DFT results

| Formula | Symmetry | Functional | Result |
|---|---|---|---|
| rhombohedral TlYBi2O6 | R3, No. 146 | r2SCAN shifted to the HSE06 gap | refractive index at long wavelengths 2.28; electronic permittivity 5.18; refractive index at 589 nm 2.38; birefringence at long wavelengths 0.083; birefringence at 589 nm 0.108; Abbe number 16 |
| tetragonal Ac2Au4ZnSi3 | P-4m2, No. 115 | r2SCAN meta-GGA | states at Fermi level with spin-orbit coupling 0.37 per eV per atom |